DFT results

Task: estimate the SevenNet-0 (machine-learned potential) result for antifluorite Rb₂S.
Answer: lowest optical phonon at the zone centre (negative if imaginary) 66.38 cm⁻¹

Q: What does DFT-PBEsol give for Al3AsSb2 (space group P3m1)?
A: The elastic constant C33 is 121.4 GPa and the elastic constant C44 is 24.52 GPa.